Formula & Symmetry & System & Method & Remark & Result \\
\hline
O vacancy with added 2 F near the interface of SiO2 on the polar faces of 4H-SiC & - & 5.0 Å inside the amorphous SiO$_{2}$ layer from interface 1, which it forms with the Si face ((0001)) of 4H-SiC & r2SCAN meta-GGA & one site in one model; not checked against measurements & binding energy against dissociation into 2 free F atoms (positive = bound), with charge 0 conserved 11.69 eV; binding energy (positive if bound) relative to 2 free F atoms (Fermi level at the VBM of 4H-SiC) 11.69 eV; binding energy (positive if bound) relative to 2 free F atoms (Fermi level at mid-gap of 4H-SiC) 11.69 eV; binding energy (positive if bound) relative to 2 free F atoms (Fermi level at the CBM of 4H-SiC) 11.69 eV \\
wurtzite AlN & P63mc & B on Al's site next to Y on Al's site, charge +1, spin 1/2, about Cs symmetry, nucleus: Al with 4 N at 1.87 to 1.94 Å, 1.94 Å from the atom with the most spin & r²SCAN on HSE06 geometries & the isotropic part lacks core polarization & isotropic hyperfine parameter a for ²⁷Al -23.4 MHz; b(²⁷Al) = (A$_{∥}$ − A$_{iso}$)/2 0.75 MHz \\
monoclinic HfO$_{2}$ & - & Os$_{Hf}$, charge -2, atom: O with 3 Hf at 2.06 to 2.11 Å, 2.9 Å from the defect & HSE06 ΔSCF on r²SCAN geometries & such values missed their lab check & oxygen 1s core-electron binding energy minus its value at the same site in the defect-free lattice -1.18 eV; O 1s XPS chemical shift vs. the mean of all oxygen sites in the defect-free crystal -0.92 eV \\
the reaction Ir(Me-amd)(CO)2* → Ir(CH3NC(CH3)NCH2)(CO)2* + H* on Ir(111) precovered with 5.6 CO per nm² & - & 1.61 nm² cell, Me-amd: N,N'-dimethylacetamidinate & RPBE//rev-vdW-DF2 & any barrier to entering the layer is left out & E$_{a}$,app (from the gas-phase reactant) 1.98 eV \\
rock-salt MgO & - & Li$_{Mg}$–Na$_{Mg}$ center, charge 0, spin 1, about C2v symmetry, nucleus: O with 6 Mg at 2.10 to 2.17 Å, 2.73 Å from the atom with the most spin, mean of 2 alike & r²SCAN on HSE06 geometries & HSE06, which gave the structure, may spread the hole too far & C$_{Q}$(¹⁷O) -2.28 MHz; N↑ − N↓ in the atom's Voronoi cell 0.126 electrons \\
Te segregated to the coincidence interface between Cu(111) and Ru(0001) & - & replacing one Cu atom 3.2 Å from the interface, one solute per 0.72 nm², 13:12 commensurate surface cells, twist angle 16.1°, in-plane strains of -2.7% and -2.7% in Ru & r2SCAN meta-GGA & not checked against measurements; an idealized interface, with no sites tried inside the Ru & energy of the segregated solute minus that of the solute on a substitutional site in bulk Cu -0.05 eV \\
Si-H bond cleavage of cluster SiH(GeH$_{3}$)$_{2}$-H (SiGe model) by F⁻(aq) with NH$_{4}$⁺(aq) & - & 3 additional explicit water molecules, 1 M preassociated etchant, associative pathway & ωB97M-V/SMD//B3LYP-D4 & this method missed its lab check & Gibbs free energy of association of the separated reactants into the reactant complex at 25 °C 27.4 kJ mol⁻¹; activation free energy from the separated reactants to the first transition state (Si–F bond formation) at 25 °C 65.8 kJ mol⁻¹; ΔG of the adduct intermediate with respect to the separate reactants at 25 °C 48.5 kJ mol⁻¹; Gibbs free energy ΔG at 25 °C of the second transition state, in which the Si–H bond breaks and hydrogen is transferred, referenced to infinitely separated reactants 98.7 kJ mol⁻¹; free energy of the product complex with respect to the isolated reactants at 25 °C -8.5 kJ mol⁻¹ \\
gaseous TeH(NEt2)⁺ & - & doublet, cation of: (diethylamido)hydridotellurium & ωB97X-D3(BJ) & the ion is at best metastable & distance from the tellurium centre to a ligand hydrogen atom 1.655 Å; Te–N distance 1.959 Å; ∠H–Te–N 91 ° \\
amorphous phase of In-Ga-Zn-O with 1:1:2 cation stoichiometry & - & Zn atom (bonded to 5 O; 3.84 Å from the defect) at an O vacancy (charge +2; the missing O was bonded to 2 Ga and 1 Zn; nearest metals Zn at 2.6 Å, Ga at 2.9 Å, Ga at 3.0 Å, Zn at 3.1 Å and Zn at 3.2 Å) & HSE06 on r²SCAN geometries & such values missed their lab check; a learned potential made the glass; includes a lasting rearrangement of the glass & ⁶⁷Zn NQCC (C_Q) 29.9 MHz \\
gaseous MnCp(CO)(NCMe) & - & name: (acetonitrile)(carbonyl)(cyclopentadienyl)manganese & G0W0@ωB97X-D3(BJ)//ωB97X-D3(BJ) & not checked against measurements; a ground state's spin is unsure & ionisation energy of occupied level 13, counted from the highest, degenerate levels grouped 13.7 eV; ionisation energy of occupied level 14, counted from the highest, degenerate levels grouped 15.7 eV; ionisation energy of occupied level 15, counted from the highest, degenerate levels grouped 16.8 eV; ionisation energy of occupied level 16, counted from the highest, degenerate levels grouped 17.0 eV; ionisation energy of occupied level 17, counted from the highest, degenerate levels grouped 17.0 eV; ionisation energy of occupied level 18, counted from the highest, degenerate levels grouped 17.1 eV \\
shorted metal-ferroelectric-metal structure of Pca2_1 Hf$_{0.5}$Zr$_{0.5}$O$_{2}$(001) with Ti-terminated TiN(111) as top and bottom electrodes & - & 8 cation planes thick, ordered alloy, rock-salt TiN strained to fit the film, abrupt single-domain model, polarization counted from cubic fluorite, with Pt in place of the metal of the electrode's first plane at its top interface, at the top electrode & PBEsol with a finer k-mesh on r²SCAN+rVV10 geometries & the same calculation in r2SCAN+rVV10 missed its lab check; an electrode reconstructed; includes any change in the interface's bonding & change in electron Schottky barrier height on polarization reversal (P away from minus toward the electrode) -0.20 eV \\
amorphous phase of In-Ga-Zn-O with 1:3:2 cation stoichiometry & - & Zn atom (bonded to 5 O at 1.93 to 2.23 Å), pristine, quenched model 6 & HSE06 on r²SCAN geometries & such values missed their lab check; a learned potential made the glass & ⁶⁷Zn NQCC (C_Q) -22.7 MHz \\